First-principles data

Compound	Symmetry	Case	Functional	Remark	Surface energy [J/m²]
wurtzite AlAs	P63mc	(10-10) surface, 10.5 Å film	LDA	doubtful: it includes the strain energy of another functional's geometry	0.78